DFT results

polar o-phase (Pca21) Hf₀.₅Zr₀.₅O₂ (011) film with 12 layers of metal ions and vacuum on both sides, polar axis: c, ordering: alternate Hf and Zr planes, cell area: 37 Å², adsorbed per face: 3 H₂O/cell, positive-to-negative face transfer: 1 H⁺/cell by r2SCAN+rVV10 (remark: not checked against measurements; some molecules are loosely bound and turn easily; sensitive to the arrangement of H; the k-mesh can miss a band edge) → electron affinity of the P+ face measured from the bulk E_C 1.49 eV